Calculations on C4H6N6O3 in C2/c (external pressure of 2 GPa) with r²SCAN+D3(BJ) yield a hole mass (harmonic mean over directions) of 3.559 m_e. Calculations on intermetallic FeCu9Zn2 in P4/mmm with DFT-PBEsol yield a density of 8.930 g/cm³, a mean distance to the nearest neighbour of 2.544 Å, a lattice constant a of 3.618 Å, a lattice constant c of 10.78 Å and a mean distance from the Cu site to its 12 nearest neighbours of 2.552 Å. Calculations on crystalline borazine (BNH2) (external pressure of 1.5 GPa) with HISS yield a calculated smallest direct gap of 7.194 eV and a hole mass (harmonic mean over directions) of 5.464 m_e. With DFT-PBEsol, we obtain for Mg6Hg2S7Se in P3m1 a formation energy of -1.1 eV/atom. With DFT-PBEsol, we obtain for Sr6Ca6SnSi5 in P-6 (+1.5% biaxial strain in the (0001) plane) a calculated band gap of 0.0 eV. When Xe (solid, Fm-3m) at ambient pressure is measured, the band gap is 9.3 eV (55 K). With HSE06+D3, we obtain for Xe in Fm-3m (external pressure of 2 GPa) a calculated smallest direct gap of 7.532 eV and a hole mass (harmonic mean over directions) of 1.000 m_e. Calculations on intermetallic Pt4NiCu3 in P4/mmm (+3% axial strain in the [100] direction) with rVV10 yield a volume of 14 Å³/atom. With r²SCAN+D3(BJ), we obtain for the tin platinum selenide Sn3Pt2Se10 in P-3m1 a lattice constant a of 3.785 Å, a lattice constant c of 29.05 Å, a density of 7.079 g/cm³, a mean distance to the nearest neighbour of 2.631 Å, a shortest distance from Sn to its first shell of neighbours of 2.700 Å and a longest distance from Sn to its first shell of neighbours of 2.705 Å.